| formula | space group | system | method | result |
|---|---|---|---|---|
| triclinic MgCs₂S₃ | P1̄ | - | GGA-PBEsol | rigidity modulus 6 GPa; Young's modulus of elasticity 15 GPa |
| AlPoAt | Pnma | Be on Al's site | the study of a defect (r2SCAN+rVV10, along one configuration coordinate) | Huang-Rhys factor of the defect 10.9 |